Formula	Space group	Method	Relative energy E_rel (reference: Amm2 ordering) [meV atom⁻¹]
cubic BaSrZr₂O₆	Fm-3m, #225	PET-OMat-S (machine-learned potential)	3.366